First-principles data

A sheet of MgSn2GeO4 in Pm, No. 6 (2 layers thick) was studied in PBEsol0, where its calculated smallest direct gap equals 3.228 eV.